Calculated properties

| Compound | Space group | Theory | Density [g/cm³] | Energy above competing phases [meV/atom] | Cohesive energy [eV/atom] |
|---|---|---|---|---|---|
| orthorhombic K2SnS3 | Cmc21 | r2SCAN+rVV10 | 2.82 | 32 | 3.49 |